Simulation summary

Crystal & Symmetry & Method & Result \\
\hline
La8NiIr3Au4 & R-3m & r2SCAN & reflectance (450 nm) 39 %; reflectance (550 nm) 50 %; reflectance (633 nm) 68 %; reflectance (650 nm) 68 % \\
InPd$_3$O$_6$ & Cmmm & r2SCAN & field gradient Vzz (In) 7.12 ×10²¹ V/m²; field gradient's asymmetry (In) 0.60; quadrupole coupling size (In) 133 MHz; highest NQR line (In) 21.5 MHz \\
ThAs8O18 & C2/c & r2SCAN & electrons per atom (filled shells, Th 6d) 1.3; band centre from the valence band top (filled shells, Th 6d) -3.74 eV; electrons per atom (filled shells, Th 5f) 0.6; band centre from the valence band top (filled shells, Th 5f) -2.27 eV; electrons per atom (filled shells, As 4s) 1.0; band centre from the valence band top (filled shells, As 4s) -7.41 eV \\
Sn$_2$In$_3$ & Immm & r2SCAN & volume 26.9 Å³ per atom \\